Simulation summary

monoclinic K2GeSi6O15 (space group Cc, No. 9)
functional: r²SCAN
net magnetization: 0.00 μB per atom

TlPr3O6 (space group Cmc21)
functional: r²SCAN
remark: 4f moments left out
net magnetization: 0.00 μB per atom

orthorhombic InAg2K2 (space group Immm, No. 71)
functional: r²SCAN
net magnetization: 0.00 μB per atom

orthorhombic ThSrBr6 (space group Pmma, No. 51)
functional: r²SCAN+rVV10
net magnetization: 0.00 μB per atom

Tl3SbBr6 (space group P21/c)
functional: HSE06+D3
net magnetization: 0.00 μB per atom

orthorhombic ordered HgTe0.25Se0.75 (space group Pmn21, No. 31)
functional: r²SCAN+rVV10
net magnetization: 0.00 μB per atom

CuAu-ordered Ga2AsP (space group P-4m2)
functional: HSE06
net magnetization: 0.00 μB per atom

orthorhombic SrO2H2 (space group Pnma, No. 62)
functional: HSE06+D3
net magnetization: 0.00 μB per atom